Simulation summary

Within LDA, a (112̄0)-oriented TaNbN₂ surface (space group P6̄m2) (7.3 Å film) is found to have a D(E) averaged from about 0.2 eV below to about 0.2 eV above E_F of 0.511 states/eV per atom.
GeSi₂N₄ (space group Cc) was studied in r²SCAN, where its theoretical largest spacing between adjacent energy levels near the Fermi level equals 3.727 eV and its theoretical occupied-unoccupied gap equals 3.727 eV.
The (11-20) surface of Ga2NP (space group R3m) (5.3 Å film) was studied in GGA-PBEsol, where its CBM depth below vacuum equals 4.5 eV.
Within r²SCAN, a neutral gallium-on-antimony antisite (site 1 of 5) in Ga₃In₂Sb₅ (space group R3m) (30-atom cell) is found to have a D(E) averaged from about 0.4 eV below to about 0.4 eV above E_F of 0.170 states/eV per atom.
The (100) surface of NbNiAl2 (space group I-4m2) (3.8 Å film) was studied in GGA-PBEsol, where its mean nearest-neighbour (NN) spacing equals 2.513 angstrom, its vertical distance between the film's topmost and bottommost nuclei equals 2.739 angstrom and its minimum interatomic distance equals 2.461 angstrom.
BaSrTe2O6 (space group Pm) was studied in SevenNet-0+D3(BJ) (machine-learned potential), where its frequency of the highest optical mode at Γ in the computed cell equals 715.1 cm⁻¹.
Within AM05, a (001)-oriented B1 potassium chloride surface (9.4 Å film) (remark: doubtful) is found to have a CBM depth below vacuum of 2.6 eV. When KCl (Fm-3m) is measured, the electron affinity is 0.4 eV.
a (110)-oriented 3C-silicon carbide surface (space group F4̄3m) (10.8 Å film, hydrogen-capped) was studied in HSE06@PBE, where its ionisation energy equals 5.7 eV.
Within GGA-PBE, the (10-10) surface of InGaBiI (space group P63mc) (8.8 Å film) is found to have a mean nearest-neighbour (NN) spacing of 2.953 angstrom, a vertical distance between the film's topmost and bottommost nuclei of 7.197 angstrom and a minimum interatomic distance of 2.829 angstrom.
Within optB86b-vdW, boron at the carbon position (next to 4 V and 2 W) in WVC₂ (space group Pmm2) (25% B) is found to have a D(E) averaged from about 0.4 eV below to about 0.4 eV above E_F of 0.808 states/eV per atom.
Within HSE06@PBE, a (010)-oriented monoclinic KO₃Cl surface (8.4 Å film) is found to have an ionisation energy of 7.7 eV.
Within rigid-ion Morse (force field), a (112̄0)-oriented MgZnO₂ surface (space group R3̄m) (7.6 Å film) is found to have an E_surf of 2.0 J/m2.